First-principles data

At the PBEsol (partly with r²SCAN force constants) + T-matrix and Boltzmann transport level, Nb on C's site in 4H-SiC in P63mc (4H polytype, quasi-cubic (k) C site, charge +2, 1 unpaired electron, Nb relaxed off the site, no free-carrier scattering, 1e20 defects/cm³) (remark: the same calculation in r2SCAN missed its lab check on dopants that give free carriers; leaves out scattering by the defect's spin or reorientation; from a small supercell, whose images affect the defect strongly) shows a mean phonon-defect scattering rate from the mass change alone (2 THz) of 0.85 ns⁻¹, a mean phonon-defect scattering rate from the mass change alone (3 THz) of 6.2 ns⁻¹, a mean phonon-defect scattering rate from the mass change alone (4 THz) of 38 ns⁻¹, a mean phonon-defect scattering rate from the mass change alone (6 THz) of 310 ns⁻¹, a mean phonon-defect scattering rate from the mass change alone (8 THz) of 78 ns⁻¹ and a mean phonon-defect scattering rate from the mass change alone (12 THz) of 72 ns⁻¹. At the HSE06 (partly with r²SCAN force constants) + T-matrix and Boltzmann transport level, Nb on Si's site in diamond cubic Si in Fd-3m (charge +1, Nb relaxed off the site, no free-carrier scattering, 1e20 defects/cm³) (remark: the same calculation in r2SCAN missed its lab check on dopants that give free carriers; from a small supercell, whose images affect the defect strongly) shows a mean phonon-defect scattering rate from the mass change alone (1 THz) of 0.16 ns⁻¹, a mean phonon-defect scattering rate from the mass change alone (1.5 THz) of 0.99 ns⁻¹, a mean phonon-defect scattering rate from the mass change alone (2 THz) of 4.7 ns⁻¹, a mean phonon-defect scattering rate from the mass change alone (3 THz) of 130 ns⁻¹, a mean phonon-defect scattering rate from the mass change alone (4 THz) of 93 ns⁻¹ and a mean phonon-defect scattering rate from the mass change alone (6 THz) of 51 ns⁻¹. According to r²SCAN + T-matrix and Boltzmann transport, chlorine at a substitutional site in diamond (C) (q = -1, S = 2/2, without phonon–carrier scattering, n_def = 1×10²⁰ cm⁻³) (remark: this method missed its lab check on dopants that give free carriers; leaves out scattering by the defect's spin or reorientation) has a mean phonon-defect scattering rate from the mass change alone (4 THz) of 0.18 ns⁻¹, a mean phonon-defect scattering rate from the mass change alone (6 THz) of 1.1 ns⁻¹, a mean phonon-defect scattering rate from the mass change alone (8 THz) of 5.0 ns⁻¹, a mean phonon-defect scattering rate from the mass change alone (12 THz) of 82 ns⁻¹, a mean phonon-defect scattering rate from the mass change alone (16 THz) of 140 ns⁻¹ and a mean phonon-defect scattering rate from the mass change alone (24 THz) of 68 ns⁻¹. According to r²SCAN + T-matrix and Boltzmann transport, a carbon substitutional on silicon in beta-Si3N4 (defect charge -2, C in a relaxed off-site position, scattering by free carriers excluded, 1e20 defects per cm³) (remark: this method missed its lab check on dopants that give free carriers; this method makes the pure crystal's conductivity far too high) has a mean phonon-defect scattering rate from the mass change alone (2 THz) of 0.040 ns⁻¹, a mean phonon-defect scattering rate from the mass change alone (3 THz) of 0.26 ns⁻¹, a mean phonon-defect scattering rate from the mass change alone (4 THz) of 0.63 ns⁻¹, a mean phonon-defect scattering rate from the mass change alone (6 THz) of 3.4 ns⁻¹, a mean phonon-defect scattering rate from the mass change alone (8 THz) of 11 ns⁻¹ and a mean phonon-defect scattering rate from the mass change alone (12 THz) of 20 ns⁻¹. At the HSE06 (partly with r²SCAN force constants) + T-matrix and Boltzmann transport level, a bismuth substitutional on gallium in wurtzite GaN in P6_3mc (neutral charge state, defect density 1×10²⁰ cm⁻³) (remark: the same calculation in r2SCAN missed its lab check) shows a mean phonon-defect scattering rate from the mass change alone (1 THz) of 0.20 ns⁻¹, a mean phonon-defect scattering rate from the mass change alone (1.5 THz) of 1.3 ns⁻¹, a mean phonon-defect scattering rate from the mass change alone (2 THz) of 6.2 ns⁻¹, a mean phonon-defect scattering rate from the mass change alone (3 THz) of 130 ns⁻¹, a mean phonon-defect scattering rate from the mass change alone (4 THz) of 77 ns⁻¹ and a mean phonon-defect scattering rate from the mass change alone (6 THz) of 35 ns⁻¹. According to r²SCAN + T-matrix and Boltzmann transport, Na on Zn's site in wurtzite ZnO in P63mc (charge -1, no free-carrier scattering, 1e20 defects/cm³) (remark: this method missed its lab check on dopants that give free carriers; the longest shear waves are probably too slow) has a mean phonon-defect scattering rate from the mass change alone (0.5 THz) of 0.0051 ns⁻¹ and a mean phonon-defect scattering rate from the mass change alone (1 THz) of 0.072 ns⁻¹. According to HSE06 (partly with r²SCAN force constants) + T-matrix and Boltzmann transport, Si on P's site in zinc-blende InP in F-43m (charge -1, no free-carrier scattering, 1e20 defects/cm³) (remark: the same calculation in r2SCAN missed its lab check on dopants that give free carriers; the change in the bonds probably reaches beyond the atoms calculated) has a mean phonon-defect scattering rate from the mass change alone (0.5 THz) of 2.8e-05 ns⁻¹, a mean phonon-defect scattering rate from the mass change alone (1 THz) of 0.00055 ns⁻¹, a mean phonon-defect scattering rate from the mass change alone (1.5 THz) of 0.0044 ns⁻¹, a mean phonon-defect scattering rate from the mass change alone (2 THz) of 0.024 ns⁻¹ and a mean phonon-defect scattering rate from the mass change alone (3 THz) of 0.018 ns⁻¹. At the PBEsol (partly with r²SCAN force constants) + T-matrix and Boltzmann transport level, W on Ga's site in β-Ga2O3 in C2/m (octahedral Ga site, charge +3, no free-carrier scattering, 1e20 defects/cm³) (remark: the same calculation in r2SCAN missed its lab check on dopants that give free carriers; the change in the bonds probably reaches beyond the atoms calculated) shows a mean phonon-defect scattering rate from the mass change alone (1.5 THz) of 2.1 ns⁻¹, a mean phonon-defect scattering rate from the mass change alone (2 THz) of 13 ns⁻¹, a mean phonon-defect scattering rate from the mass change alone (3 THz) of 75 ns⁻¹, a mean phonon-defect scattering rate from the mass change alone (4 THz) of 48 ns⁻¹ and a mean phonon-defect scattering rate from the mass change alone (6 THz) of 22 ns⁻¹.